## wurtzite AlN with Yb on 25% of the cation sites, stress-free, one quasi-random Al36Yb12N48 cell, single domain
DFT-PBEsol results
remark: not checked against measurements
e33: 2.11 C/m2
e31: -0.75 C/m2
e15: -0.35 C/m2
substrate-clamped piezoelectric coefficient (e31,f): -1.83 C/m2

## cubic rhodium (Fm-3m, no. 225), silver impurity atoms dissolved
PBEsol on r²SCAN geometries results
remark: the same calculation in r2SCAN missed its lab check on differences between solutes
equilibrium activation enthalpy of vacancy-assisted diffusion, with its most stable site as the zero of energy: 3.98 eV

## Si–N bond scission by NH4⁺/HF2⁻ in water for the Si(NH2)2F-NHSiH3 cluster model of silicon nitride, explicit solvation by 3 extra waters, 1 molar etchant in preassociated form, associative channel
LC-ωPBE-D3(BJ)/SMD//B3LYP-D4 results
remark: this method missed its lab check; probably overstates the barrier, as another protonated group would leave first; another path, with a much lower barrier, may be taken instead; ωB97M-V's Si-N barriers are far below those from measured etch rates
Gibbs free energy barrier at 25 °C (largest rise from the reactants or any preceding minimum): 61.5 kJ/mol
log10 of the pseudo-first-order Eyring rate constant per bond in s⁻¹ at 25 °C and 1 mol/L preassociated etchant: 2.0

## Ti(C2H4)(CH3)Cl2* on γ-TiAl(110) with Al termination
rev-vdW-DF2 results
minimum bond length from adsorbed-species titanium to surface aluminum: 2.69 Å
d_min(Ti_ads-Ti_surf): 2.71 Å
minimum bond length from adsorbed-species carbon to surface aluminum: 2.06 Å
minimum bond length from adsorbed-species chlorine to surface aluminum: 2.36 Å
maximum Ti–C bond distance in the adsorbate: 2.39 Å
adsorbate C–C bond length: 1.54 Å